DFT results

According to hybrid DFT (HSE06), a-Al2O3/a-InGaZn4O7 interface with a nearby oxygen vacancy (at a depth of 6.4 Å in amorphous InGaZn4O7 from interface 1, with 1 Ga, 1 In and 2 Zn nearest neighbors, EF = E_VBM of a-InGaZn4O7, relative to molecular O2) (remark: one site in one model; not checked against measurements) has a formation energy of the +1 charge state of 1.27 eV and a formation energy of the 0 charge state of 3.07 eV.
According to r²SCAN+rVV10//rev-vdW-DF2, CH3CCHCCH2 on Al-terminated RuAl(100) (remark: the same calculation in rev-vdW-DF2 missed its lab check) has a formation energy w.r.t. CH4(g) + H2(g) of 5.97 eV.
According to r²SCAN+rVV10//rev-vdW-DF2, AlHCl on Al/Ir-terminated IrAl(110) (remark: the same calculation in rev-vdW-DF2 missed its lab check; a bond is so stretched that an adsorbate may be little more than its pieces) has a formation energy relative to Al(s) and HCl(g) of -3.79 eV.
At the DFT (r2SCAN) level, one excess H2O in molecular or dissociated (2 OH) form in a-InGaZnO (In/Ga/Zn = 1/1/4) (at a site beside a void where it rests at charge 0 as two hydroxyls, with O bonded to Ga at 1.88 Å, Zn at 2.04 Å, Zn at 2.30 Å, and O bonded to Zn at 1.93 Å, Zn at 1.99 Å, Fermi level at the conduction band minimum, against water vapour) (remark: a learned potential made the glass; not checked against measurements, and a related check on crystals missed; without dispersion; one site in one model) shows an energy required to form the defect in charge state 0 of -1.09 eV.